Simulation summary

## 8H-zinc sulfide (#186), sulfur-site phosphorus, 2b site (1/3, 2/3, 0.22)
HSE results
transition level above valence band (0/-1): 0.94 eV
transition level below conduction band (0/-1): 2.45 eV
lab value: ZnS (phase not stated): defect level above the valence band = 550 meV (for P, acceptor)

## CdBeTe2 (I-42d), Cd vacancy
HSE results
transition level above valence band (-1/-2): 0.65 eV
transition level below conduction band (-1/-2): 2.08 eV

## V5Ge(110) surface (#65), terminated by half a layer of Ge, with V beneath
r²SCAN results
tensile surface stress averaged over directions: 1.7 N/m

## Rb2NpI6 (#148)
r2SCAN+rVV10 results
formation energy: -1.44 eV per atom